First-principles data

Compound  Functional  Remark  Ti-C distance in the transition state (breaking bond) [Å]  Magnitude of the transition state's imaginary frequency (rigid slab) [cm-1]  Net Bader charge on the adsorbate in the transition state [e]  Zero-point correction to the forward barrier [eV]
reaction Ti(N(CH3)2)2(Cp)* → Ti(N(CH3)2)2* + (Cp)* on Si-terminated C54-TiSi2(111)  rev-vdW-DF2  the barrier may be too low, as DFT didn't follow the whole path; DFT didn't follow the whole path  2.85  57  -0.27  -0.10
reaction Ti(N(CH3)2)2(C2H4)Cl* → Ti(N(CH3)2)2Cl* + C2H4* on Al-terminated γ-TiAl(110)  rev-vdW-DF2  the program warned about an electronic state  3.99  166  -1.93  -0.07
the reaction Ti(CH3CH(CH2)CH3)Br3* → TiBr3* + CH3CH(CH2)CH3* on Al-terminated Al3Ti(110)  rev-vdW-DF2  -  3.10  48  -1.63  -0.01